PET-OMat-S (machine-learned potential) run on orthorhombic ordered CdS₀.₆Te₀.₄ (Imm2, #44) finished: bulk modulus B_0 = 44 GPa
r2SCAN meta-GGA run on InAlBP3 (Cm) finished: bulk modulus B_0 = 96 GPa
GGA-PBEsol run on tetragonal Fe₄Co₃ (I4/mmm, #139) finished: bulk modulus B_0 = 218 GPa
r2SCAN meta-GGA run on orthorhombic SrPdAg (Imma, #74) finished: bulk modulus B_0 = 70 GPa
GGA-PBEsol run on Zr2TiN (Immm) finished: bulk modulus B_0 = 149 GPa
SevenNet-0 (machine-learned potential) run on monoclinic ordered Al₁.₅In₀.₅O₃ (C2/m, #12) finished: bulk modulus B_0 = 161 GPa
HSE06 hybrid DFT run on Ag4Cu5 (P3m1) finished: bulk modulus B_0 = 103 GPa
r2SCAN meta-GGA run on orthorhombic LaCo₂Ga₅ (Immm, #71) finished: bulk modulus B_0 = 97 GPa
GGA-PBEsol run on hexagonal Hf₃Zr₃CoSb₂ (P-62m, #189) finished: bulk modulus B_0 = 131 GPa
GGA-PBEsol run on CrMo2Co5 (Cmmm) finished: bulk modulus B_0 = 284 GPa
PET-OMAD-S (machine-learned potential) run on cubic SrCaSn (F-43m, #216) finished: bulk modulus B_0 = 28 GPa
SevenNet-0+D3(BJ) (machine-learned potential) run on orthorhombic La₄H₃FCl₈ (Imm2, #44) (remark: doubtful: it relaxed to a cell whose proportions differ from the given one's by over 8%) finished: bulk modulus B_0 = 45 GPa